crystal & case & theory & remark & result \\
\hline
Rh self-diffusion along the Σ9 (221)[1-10] symmetric tilt grain boundary in fcc Rh & - & r2SCAN meta-GGA & this method missed its lab check & activation energy for Rh vacancy migration along [1-10] 0.76 eV; activation energy for Rh vacancy migration along [11-4] 0.76 eV; migration energy of the Rh self-interstitial atom (SIA) in the [1-10] direction 0.93 eV; migration energy of the Rh self-interstitial atom (SIA) in the [11-4] direction 1.16 eV \\
Rh self-diffusion along the coincidence interface of Rh(111) with β-Si3N4(0001) & periodic interface cell with 25:3 surface cells, 30° between the lattices, Si$_{3}$N$_{4}$ strain 2% × 2% & r2SCAN meta-GGA & this method missed its lab check; an idealized interface & activation energy for Rh vacancy migration along [-101] 1.22 eV; activation energy for Rh vacancy migration along [1-21] 1.22 eV; migration energy of the Rh self-interstitial atom (SIA) in the [-101] direction 2.34 eV; migration energy of the Rh self-interstitial atom (SIA) in the [1-21] direction 2.34 eV \\
Rh self-diffusion along the coincidence interface of Rh(111) with N-terminated wurtzite AlN(000-1) & periodic interface cell with 4:3 surface cells, 30° between the lattices, AlN strain -0.1% × -0.1% & DFT (PBEsol) & the same calculation in r2SCAN missed its lab check; an idealized interface; may depend on the cell's width & activation energy for Rh vacancy migration along [-101] 1.73 eV; activation energy for Rh vacancy migration along [1-21] 1.73 eV; migration energy of the Rh self-interstitial atom (SIA) in the [-101] direction 0.09 eV; migration energy of the Rh self-interstitial atom (SIA) in the [1-21] direction 0.09 eV \\
Rh self-diffusion along the coincidence interface of Rh(111) with TiN(001) & periodic interface cell with 16:11 surface cells, 4.3° between the lattices, TiN strain 2.4% × -0.8% & RPBE & the same calculation in r2SCAN missed its lab check; an idealized interface & activation energy for Rh vacancy migration along [-101] 0.91 eV; activation energy for Rh vacancy migration along [1-21] 0.91 eV; migration energy of the Rh self-interstitial atom (SIA) in the [-101] direction 0.78 eV; migration energy of the Rh self-interstitial atom (SIA) in the [1-21] direction 0.78 eV \\
Rh self-diffusion along the coherent interface of Rh(111) with Ru(0001) & heterointerface cell of 1:1 surface cells at 0°, Ru lattice strained to fit by -0.6% and -0.6% & r2SCAN meta-GGA & this method missed its lab check; an idealized interface & activation energy for Rh vacancy migration along [-101] 1.85 eV; activation energy for Rh vacancy migration along [1-21] 1.85 eV; migration energy of the Rh self-interstitial atom (SIA) in the [-101] direction 0.17 eV; migration energy of the Rh self-interstitial atom (SIA) in the [1-21] direction 0.17 eV \\